Mn₃CoPd₁₂ (P4/mmm, tetragonal) / r2SCAN with spin–orbit coupling / magnetocrystalline anisotropy constant: 0.66 MJ/m³ / magneto-crystalline anisotropy energy E_MCA: 0.24 meV per magnetic atom / magnetocrystalline anisotropy field μ₀H_A: 1.8 T / hardness parameter κ: 1.01 / theoretical maximum energy product: 162 kJ/m³
Zn₄In₂O₇ (P6₃/mmc, hexagonal), free carriers (electrons) / r2SCAN with spin–orbit coupling / thermopower at 300 K for a doping level of 1e+20 cm⁻³: -31 uV/K
Be5Te3Se2 (I-4m2) / r2SCAN with spin–orbit coupling / undoped electrical conductivity over relaxation time along the a axis at 900 K: 1.5e-05 ×10¹⁸ per Ω m s / c-axis electrical conductivity per relaxation time σ/τ of the undoped material at 900 K: 5e-06 ×10¹⁸ per Ω m s
AcIrSbO (P4/nmm, tetragonal) / DFT-r2SCAN / principal component of the electric field gradient at the iridium site: 0.81 ×10²¹ V/m² / EFG asymmetry (Ir): 0.00 / absolute value of the nuclear quadrupole coupling constant of iridium: 15.9 MHz / highest zero-field quadrupole resonance frequency of the Ir nuclei: 7.96 MHz
AlGaAs₂(001) [P4̄m2] [zincblende (100)] deposited on MgGeP₂(001) [I4̄2d] / r2SCAN+rVV10 with HSE06 band edges / valence band offset of AlGaAs₂ with respect to MgGeP₂: 0.46 eV / conduction band offset of AlGaAs₂ with respect to MgGeP₂: 0.12 eV
TiNb₃Fe₈ (R3m, rhombohedral) / r2SCAN with spin–orbit coupling / mL(Ti) with spins along the c direction: -0.023 μ_B / Ti orbital magnetic moment (spin quantization axis along a): -0.020 μ_B
ZnAl₂Se₂S₂ (C2, monoclinic) / DFT-r2SCAN / one-dimensional rms displacement of Zn atoms at 0 K: 0.049 Å / one-dimensional rms displacement of Al atoms at 0 K: 0.052 Å / one-dimensional rms displacement of Se atoms at 0 K: 0.043 Å / one-dimensional rms displacement of S atoms at 0 K: 0.052 Å
Bi3InSn2Se8 (C2/m), electrons / r2SCAN with spin–orbit coupling (remark: The undoped crystal's own electrons and holes change the coefficient by 10 μV/K or more up to 10¹⁹ per cm³ at 300 K, up to 10¹⁹ at 600 K and up to 10²⁰ at 900 K, and the second set's often at heavier doping and lower temperature too. Those values hang on the gap, and on giving electrons and holes the same relaxation time. r2SCAN usually makes a gap too narrow. HSE06 gives these bands a gap of 0.08 eV) / thermopower at 600 K for a doping level of 1e+18 cm⁻³: -57 uV/K
Ti4NbCo (C2/m) / r2SCAN with spin–orbit coupling / magnetocrystalline anisotropy constant: 0.030 MJ/m³ / magneto-crystalline anisotropy energy E_MCA: 0.018 meV per magnetic atom
AuSb₂S₂ (P2₁/m, monoclinic), Au-197 Moessbauer spectrometry / r2SCAN+rVV10 / ΔEQ(Au): 3.15 mm/s / principal component of the electric field gradient at the gold site: 29.6 ×10²¹ V/m² / EFG asymmetry (Au): 0.10
Ba2CaC6O6N6 (R-3), holes / HSE06 with spin–orbit coupling (remark: The holes are so heavy that they may hop rather than move in bands, which the calculation assumes) / maximum power factor per unit relaxation time (PF/τ) at 300 K: 11 ×10¹⁰ W/(m K² s) / maximum power factor per unit relaxation time (PF/τ) at 600 K: 12 ×10¹⁰ W/(m K² s) / maximum power factor per unit relaxation time (PF/τ) at 900 K: 11 ×10¹⁰ W/(m K² s)
Bi₄CoFe₃O₁₂ (P1, triclinic) / r2SCAN+U / Co magnetic moment: -2.88 μ_B
Ti₃GeO₈ (C222, orthorhombic), Oᵢ center / r2SCAN with HSE06 band edges (remark: further charges may be stable) / charge-state transition level (3+/2+) referenced to the VBM: 0.80 eV
CsCdAuSe2 (Cmme), 197Au Mössbauer spectrum / r2SCAN+rVV10 / ΔEQ(Au): -5.22 mm/s / principal component of the electric field gradient at the gold site: -47.7 ×10²¹ V/m² / EFG asymmetry (Au): 0.43
Rb₃V₅O₁₄ (P31m, trigonal), temperature: 300 K / DFT-r2SCAN / frequency at which the normalised accumulated lattice thermal conductivity for 100 nm crystallites reaches 50%: 84 cm⁻¹
CoS (P4/nmm) / r2SCAN with spin–orbit coupling / mL(Co) with spins along the c direction: -0.006 μ_B / Co orbital magnetic moment (spin quantization axis along a): 0.002 μ_B